Calculated properties

hybrid DFT (HSE06) predicts that S_N-V_Ga in gallium nitride (charge 0, spin 1, about C1 symmetry) has a combined contribution of all gallium atoms to the net spin magnetisation of -0.01 electrons, a combined contribution of all nitrogen atoms to the net spin magnetisation of 1.96 electrons and a combined contribution of all sulfur atoms to the net spin magnetisation of 0.06 electrons.